{"compound": "InGaZnO4", "space_group": "No. 10", "system": "pair made of Al at the Zn position and an O interstitial (Al_Zn–O_i), Ga and Zn ordered in rows, charge 0, spin 1/2, about C1 symmetry, nucleus: Zn with 5 O at 2.00 to 2.22 Å, 2.38 Å from the atom with the most spin", "method": "PBEsol on HSE06 geometries", "remark": "this charge is never the stable one; the isotropic part lacks core polarization", "⁶⁷Zn isotropic hyperfine interaction A_iso [MHz]": -4.25, "⁶⁷Zn anisotropic hyperfine constant b (A∥ = a + 2b) [MHz]": 2.28}
{"compound": "dissociative electron capture by gaseous POF3 to give PF3⁻ and atomic oxygen", "method": "B2GP-PLYP-D3(BJ)//ωB97X-D3(BJ)", "remark": "not checked against measurements", "thermodynamic threshold energy at 0 K [eV]": 5.84}
{"compound": "monoclinic HfO2", "system": "Mg at the Hf position (Mg_Hf), net spin 0 μB at charge 0 and 1 μB at charge -1", "method": "HSE06", "remark": "one charge is never the lowest (negative U); the carrier changes its orbital on the way; one vibration describes it poorly; the host also self-traps holes; from an extrapolated curve; such barriers missed their lab check, and real ones can be far lower", "E_b (Marcus), hole capture, q = -1 [eV]": 0.23}
{"compound": "aqueous conversion of [AgCl(H2O)2] (distorted T-shaped, singlet) to [AgCl(H2O)] (linear, singlet)", "system": "balanced by liquid water", "method": "r2SCAN-D4/SMD//B3LYP-D4 with no outer waters", "remark": "not checked against measurements", "standard-state Gibbs free energy change (25 °C) [kJ mol⁻¹]": -1.9}